With r2SCAN+rVV10, we obtain for LiTl₂SbSe₄ (I4̄) a conduction-band effective mass parallel to the ab plane of 0.98 m_e and a me*[001] of 0.51 m_e.

Calculations on C₁₂H₁₀CoN₂O₆ (C2/c) with r2SCAN+rVV10 yield an effective electron mass at 2° to the [101] direction of 3.3 m_e and an electron m* (∥ b) of 7.8 m_e.

Calculations on K₂MgSi₃O₈ (P1) with r2SCAN yield an effective electron mass at 21° to the [11̄1̄] direction of 0.51 m_e and an electron effective mass perpendicular to that direction of 0.49 m_e.

With r2SCAN, we obtain for tetragonal Tb₂Ge₂O₇ a conduction-band effective mass parallel to the ab plane of 0.52 m_e and a me*[001] of 0.37 m_e.

With r2SCAN, we obtain for Tl₂Cu₃RuF₁₂ (C2/m) an electron m* (∥ b) of 2.0 m_e and an electron effective mass along a direction 3° from [100] of 11 m_e.

Calculations on CaTi₄O₈ (P1̄) with r2SCAN+U yield an electron m* (∥ b) of 0.92 m_e, an effective electron mass at 8° to the ab-plane normal of 4.7 m_e and a conduction-band effective mass 10° off the bc-plane normal of 11 m_e.

Calculations on CdSnBrCl₃ (Cmcm) with r2SCAN+rVV10 yield a me*[001] of 0.20 m_e, an electron effective mass along [100] of 3.1 m_e and an electron m* (∥ b) of 4.3 m_e.

Calculations on C₁₁H₁₂F₂N₄O₃ (P2₁) with r2SCAN+rVV10 yield an electron m* (∥ b) of 3.5 m_e and an electron effective mass along [100] of 26 m_e.

Calculations on Ta₂Se₃S₆ (P1̄) with r2SCAN+rVV10 yield an electron effective mass along a direction 5° from [100] of 0.68 m_e, an effective electron mass at 14° to the [011̄] direction of 2.7 m_e and an effective electron mass at 33° to the b* axis of 4.8 m_e.

Calculations on Na₂RhCuH₆ (P3̄m1) with r2SCAN yield a conduction-band effective mass parallel to the ab plane of 0.65 m_e and a me*[001] of 0.35 m_e.

Calculations on perovskite GdInO₃ with r2SCAN yield an electron effective mass along [100] of 0.39 m_e, a me*[001] of 0.41 m_e and an electron m* (∥ b) of 0.42 m_e.

With r2SCAN+rVV10, we obtain for Rb₅AuO₂S (P4/mmm) a conduction-band effective mass parallel to the ab plane of 0.82 m_e and a me*[001] of 2.0 m_e.